Simulation summary

Formula & Symmetry & System & Method & Remark & Result \\
\hline
Ti$_3$Nb$_2$Ru$_6$Al & Pmm2, orthorhombic & - & GGA-PBEsol & doubtful: the average over energy may be far from the value at the Fermi level itself, and can even change the other way & N(E) within ~0.4 eV of E$_F$ 0.506 states/eV per atom \\
Cs$_2$LiBi & Cmcm, orthorhombic & neutral Li$_\text{i}$, 32-atom simulation cell, with respect to the elemental phases & r2SCAN+rVV10 & - & formation enthalpy 0.98 eV \\